Computed values

| Formula | Symmetry | Case | Method | Remark | E$_{surf}$ [J m-2] |
|---|---|---|---|---|---|
| NbI3Cl | C2/m | (110) surface | r2SCAN+rVV10 | - | 0.15 |
| Ni-In-Ga compound Ni$_{3}$InGa$_{2}$ | P6/mmm, No. 191 | (30$\bar{3}$1) surface plane, nonmagnetic calculation | r²SCAN | - | 1.59 |
| Fe-Ir compound FeIr$_{7}$ | Fm$\bar{3}$m, No. 225 | (110) surface plane | r²SCAN | - | 2.90 |
| (100)-oriented CaNiAs$_{2}$O$_{7}$ surface | P$\bar{1}$, No. 2 | - | r2SCAN+U | - | 0.37 |
| P2S3 | Pnma | (110) surface | r2SCAN+rVV10 | perhaps lowered by a distortion | 0.19 |
| cobalt aluminum boride Co$_{2}$AlB$_{2}$ | Cmmm, No. 65 | (111) surface plane | r²SCAN | - | 1.63 |
| zirconium tin carbide Zr$_{5}$Sn$_{2}$C$_{3}$ | R$\bar{3}$m, No. 166 | (01$\bar{1}$5) surface plane | r²SCAN | - | 1.83 |
| Os-Ta-Al compound Os$_{2}$TaAl | Fm$\bar{3}$m, No. 225 | (110) surface plane | r²SCAN | - | 3.14 |
| Ba2InTaO6 | Fm-3m | (311) surface | r²SCAN | - | 1.32 |
| La2CdO4 | Fd-3m | (100) surface | r²SCAN | - | 0.64 |
| (210)-oriented ordered BeTe$_{0.75}$Se$_{0.25}$ surface | P$\bar{4}$3m, No. 215 | - | r2SCAN+rVV10 | - | 0.92 |
| half-Heusler MgPdSb | F-43m | (111) surface | r²SCAN | - | 0.91 |
| Zr5Si3 | I4/mcm | (211) surface | r²SCAN | - | 1.98 |
| lanthanum rhodium germanide LaRh$_{6}$Ge$_{4}$ | P$\bar{6}$m2, No. 187 | (30$\bar{3}$1) surface plane | r²SCAN | - | 1.77 |
| (210)-oriented D03 Fe$_{3}$Ga surface | - | - | r²SCAN | - | 1.97 |
| Sc-Pt-Al compound Sc$_{2}$Pt$_{4}$Al$_{3}$ | Cmce, No. 64 | (041) surface plane | r²SCAN | - | 1.59 |
| Ta-Mn-Pd compound TaMnPd$_{6}$ | P4/mmm, No. 123 | (112) surface plane | r²SCAN | - | 1.80 |
| copper magnesium indium selenide CuMg$_{2}$InSe$_{4}$ | Cm, No. 8 | (20$\bar{1}$) surface plane | r2SCAN+rVV10 | - | 0.55 |
| orthorhombic LaScO3 | Pnma | (100) surface | r²SCAN | - | 1.24 |
| (11$\bar{1}$)-oriented Li$_{2}$SiSe$_{3}$ surface | Cc, No. 9 | - | r2SCAN+rVV10 | - | 0.52 |
| (101)-oriented Zr$_{4}$CN surface | I4$_{1}$md, No. 109 | - | r²SCAN | - | 2.05 |
| magnesium mercury cadmium selenide Mg$_{2}$HgCdSe$_{4}$ | I$\bar{4}$2m, No. 121 | (101) surface plane | r2SCAN+rVV10 | - | 0.64 |
| Ta-Mn-Ni compound TaMn$_{3}$Ni$_{12}$ | Im$\bar{3}$m, No. 229 | (100) surface plane | r²SCAN | - | 2.55 |
| Cu2ZnSiTeSe3 | Cm | (001) surface | r²SCAN | - | 0.37 |